Simulation summary

Task: estimate the DFT (LDA) result for TlCl (Cmcm).
Answer: calculated band gap 2.01 eV
Experiment gives TlCl (CsCl structure, Pm-3m) a band gap of 3.25 eV (4.2 K, indirect, X6+ to R6-).

Q: What does hybrid DFT (HSE06) give for WMnAl (I4mm)?
A: The calculated band gap is 0.00 eV.

Task: estimate the DD-r2SCANH result for BaTiNb$_2$O$_8$ (P$\bar{3}$m1).
Answer: calculated band gap 5.78 eV

Task: estimate the DFT (LDA) result for MnSn4 (Im-3m).
Answer: calculated band gap 0.00 eV

Q: What does rev-vdW-DF2 give for SrCuTeF (P4/nmm) (+2.4% uniaxial strain along [100])?
A: The calculated band gap is 1.29 eV.

Q: What does WC give for ScZrV$_2$P$_2$ (I4mm)?
A: The calculated band gap is 0.00 eV.

Task: estimate the HISS+SOC result for RbKBi2F8 (C2/m).
Answer: calculated band gap 5.98 eV

Task: estimate the DFT (r2SCAN) result for RhCu$_2$Zn$_3$ (P4/mmm).
Answer: calculated band gap 0.00 eV

Task: estimate the hybrid DFT (HSE06) result for GaScN$_2$ (C2/m).
Answer: calculated band gap 2.31 eV

Task: estimate the WC result for ScTaB$_4$ (P6/mmm) (on the lattice of ScVB4).
Answer: calculated band gap 0.00 eV

Task: estimate the hybrid DFT (HSE06) result for SnGeSi (C2/m) (-2.4% biaxial strain in the (100) plane).
Answer: calculated band gap 0.32 eV

Q: What does MS0 give for K$_2$OsO$_2$Br$_4$ (I4/mmm)?
A: The calculated band gap is 2.16 eV.

Task: estimate the hybrid DFT (HSE06) result for FeP (I4$_1$md).
Answer: calculated band gap 0.00 eV

Task: estimate the mBJ result for ZnSiN$_2$ (R$\bar{3}$m) (-0.5% uniaxial strain along [11-20]).
Answer: calculated band gap 3.67 eV

Task: estimate the evGW@r2SCAN result for Li$_3$BiS$_4$ (I$\bar{4}$2m).
Answer: calculated band gap 3.09 eV

Q: What does DD-r2SCANH give for ZnCd$_2$S$_3$ (Cmc2$_1$)?
A: The calculated band gap is 3.08 eV.

Q: What does hybrid DFT (HSE06) give for In3Al2N2P3 (R3m) (+1.2% uniaxial strain along [1-100])?
A: The calculated band gap is 0.00 eV.

Q: What does hybrid DFT (HSE06) give for AlB$_5$N$_6$ (P3m1) (at 10 GPa)?
A: The calculated band gap is 4.75 eV.

Task: estimate the DSH result for CsLiZnS$_2$ (I$\bar{4}$m2).
Answer: calculated band gap 4.77 eV

Q: What does HISS give for NbWRhCu (Pmm2)?
A: The calculated band gap is 0.00 eV.

Task: estimate the r2SCAN+rVV10+SOC result for Sr$_3$PbO$_4$ (Amm2) (+4.5% biaxial strain in the (100) plane, other dimensions held).
Answer: calculated band gap 1.81 eV

Task: estimate the hybrid DFT (HSE06) result for VZn5 (Cmmm).
Answer: calculated band gap 0.00 eV

Q: What does hybrid DFT (HSE06) give for Zr3SnO8 (Immm)?
A: The calculated band gap is 4.25 eV.

Q: What does hybrid DFT (HSE06) give for BiTeO (I4/mmm) (on the lattice of BiSeO) (remark: doubtful)?
A: The calculated band gap is 0.24 eV.